Simulation summary

Formula; Symmetry; Case; Theory; Remark; Result
InGaSe3; R32; Al substituting for Ga, 1 in 6; r2SCAN; -; "a-axis lattice constant 6.724 Å; cell parameter along the c axis 18.08 Å; mean dopant–neighbour distance over the 6 closest atoms 2.588 Å; change in average atomic volume -0.393 %"
MnP-type NiSi; Pnma; (001) surface, 11.2 Å film; PBEsol; doubtful: it includes the strain energy of another functional's geometry; surface energy 2.26 J m⁻²
PbGe7; Pmm2; -; PBEsol; -; N(E) within ~0.4 eV of EF 0.090 states/eV per atom
(11-20) hexagonal C3 Mo2 W1 surface; P-6m2; 4.3 Å slab; PET-OMat-S (machine-learned potential); -; surface energy 3.54 J m⁻²
hexagonal B1 N1; P-6m2; neutral nitrogen vacancy (site 1 of 2), nitrogen-rich, 36 atoms/cell; PET-OMat-S (machine-learned potential); doubtful: it includes the strain energy of another functional's geometry; ΔEf 7.29 eV
(110) chalcopyrite MgSiP2 surface; I-42d; 16.2 Å slab; r2SCAN; -; surface energy 0.90 J m⁻²
Bi2 Ge1 Se2 Te2; -; neutral germanium vacancy in a sheet, supercell of 28 atoms; PBE; -; calculated E_gap (HOMO-LUMO) 0.000 eV
1T-TiSe2; P-3m1; sheet, 1 layer; r2SCAN; doubtful; E_vac − EF 5.41 eV
Hf3Nb2CN4; R-3m; neutral Nb vacancy, 40-atom cell, from the pure elements; r2SCAN; doubtful: it includes the strain energy of another functional's geometry; ΔEf 1.74 eV
(100) tetragonal Fe1 Ge4 Mn1 surface; I422; 5.9 Å slab; PBE; -; E_vac − EF 4.25 eV
(110) tetragonal In1 Pb4 Te5 surface; I4/mmm; 9.6 Å slab; r2SCAN; doubtful: it includes the strain energy of another functional's geometry; surface energy 0.24 J m⁻²
LaFeSi; P4/nmm; (100) surface, 16.2 Å film; PBEsol; doubtful; calculated Eg 0.00 eV
monoclinic Ge1 Si2; C2/m; -; PBEsol; -; "a-axis lattice constant 20.27 Å; lattice constant b 3.899 Å; cell parameter along the c axis 6.759 Å"
(001) orthorhombic Bi2 Ca1 surface; Cmcm; 11.3 Å slab; SevenNet-0 (machine-learned potential); -; surface energy 0.32 J m⁻²
MnPS3; -; sheet; HSE03; -; electron affinity χ 4.49 eV
trigonal Br1 Ge3 I5; P3m1; neutral iodine vacancy (site 2 of 5), supercell of 36 atoms; HSE06@PBE; -; "net spin magnetic moment per cell 1 μB; maximum atom-resolved spin moment 0.093 μB"
(001) monoclinic Bi1 S2 surface; C2/m; 13.2 Å slab; TPSS; -; IP 4.91 eV
rhombohedral Al7 As3 P4; R3m; neutral arsenic vacancy (site 2 of 3), supercell of 42 atoms; PBEsol+D3(BJ); doubtful; "net spin magnetic moment per cell 0.003 μB; maximum atom-resolved spin moment 0.000 μB"
tetragonal Ba1 Ca1 O6 Zr2; P4/mmm; -; LDA; -; "a-axis lattice constant 4.095 Å; cell parameter along the c axis 8.184 Å; ρ 5.516 g/cm³; average distance from each atom to its closest neighbor 2.201 Å; mean nearest-neighbour (NN) distance of calcium for a coordination number of 12 2.852 Å"
cubic Al1 Re2 V1; F-43m; -; PBEsol; -; "ρ 13.38 g/cm³; average distance from each atom to its closest neighbor 2.628 Å; a-axis lattice constant 6.069 Å; mean nearest-neighbour (NN) distance of rhenium for a coordination number of 8 2.628 Å; mean nearest-neighbour (NN) distance of vanadium for a coordination number of 8 2.628 Å"
trigonal Pb1 S1 Se2 Sn2; P3m1; -; r2SCAN+rVV10; doubtful: it includes the strain energy of another functional's geometry; enthalpy of formation -0.54 eV atom⁻¹
Sn2Si3; C2/m; -; LDA; -; calculated E_gap (HOMO-LUMO) 0.185 eV
S4 Se4 Si3 Sn1; -; free-standing 2D crystal; HSE06@PBE; doubtful; electron affinity χ 5.58 eV
monoclinic Bi3 Sb1 Te6; Cm; free-standing 2D crystal, 3-layer; PBE0@PBE; doubtful; IP 5.44 eV